Computed values

When vacancy-mediated migration of Ru in cubic titanium nitride [Fm-3m, #225] (Ti-site substitutional–vacancy pair, vacancy also on the Ti site) is calculated with r2SCAN meta-GGA (remark: not checked against measurements; activation energies built on it missed their lab check), the migration barrier (in all three dimensions) is 3.63 eV and the top of the highest hop in which the guest moves (above the lowest guest-vacancy pair) is 2.96 eV.

When Ca hopping between interstitial positions in monoclinic zirconia [P2_1/c, #14] (path: the lowest for long-range travel within one plane, charge +2) is calculated with r2SCAN meta-GGA (remark: not checked against measurements), the migration barrier is 2.15 eV.